Computed values

non-crystalline SiO2 with 4.1 surface OH groups per square nanometer, reaction O-H* + Ru(EtCp)2 → O-Ru(EtCp)* + EtCpH (Ru(EtCp)2 = bis(ethylcyclopentadienyl)ruthenium) at a full inhibitor layer of (dimethylamino)dimethyl(octyl)silane (bound by SiMe2(nOct)(NMe2) + H* → SiC10H23* + C2H7N; 2.8 per nm²), less one molecule per cell,, 1.45 nm² periodic slab model by HSE06-D3(BJ)//r2SCAN+rVV10 (remark: not checked against measurements; one patch of a glass that a learned potential made; the reference layer relaxed to a lower form; the slab has a lower form) -> adsorbed-product state energy with respect to the isolated reactants 1.19 eV
bare TiN(100) surface, reaction Ru(acac)2(CO)2 → C12H13O6Ru* + H* (by C-H scission, with the H going to the surface's N; Ru(acac)2(CO)2 = bis(acetylacetonato)dicarbonylruthenium) at a full inhibitor layer of aniline (bound by aniline → C6H6N* + ½ H2; 4.5 per nm²), 1.78 nm² supercell, gas pressure 10 Pa by transition-state theory on r2SCAN+rVV10 (remark: not checked against measurements; from a constrained structure, not a true saddle; with estimated vibrations) -> Arrhenius activation energy at 250 °C, relative to the adsorbed state 3.95 eV, log10(A / s⁻¹) for the reaction from the adsorbed state at 250 °C 9.7, log10(k/s⁻¹) from the adsorbed state at 250 °C -28.4, lg of the reactive collision probability at the surface at 250 °C -42.1
pristine Ru(0001), reaction Ru(tmm)(CO)3 → C7H5O3Ru* + H* (by C-H scission; Ru(tmm)(CO)3 = tricarbonyl(trimethylenemethane)ruthenium) at a full inhibitor layer of butanoic acid (bound by nPrCOOH → C4H7O2* + ½ H2; 6.3 per nm²), 1.57 nm² supercell, gas pressure 10 Pa by transition-state theory on optB88-vdW//r2SCAN+rVV10 (remark: not checked against measurements; from a constrained structure, not a true saddle; the inhibitors move aside, over an unknown barrier; with estimated vibrations) -> log10(k/s⁻¹) from the adsorbed state at 250 °C -58.5
pristine Cu(110), HfCl4 adsorbed on a full inhibitor layer of aniline (bound by aniline → C6H6N* + ½ H2; 3.7 per nm²), 1.08 nm² periodic slab model by rev-vdW-DF2//r2SCAN+rVV10 (remark: not checked against measurements) -> non-dissociative adsorption energy (negative if bound) -0.48 eV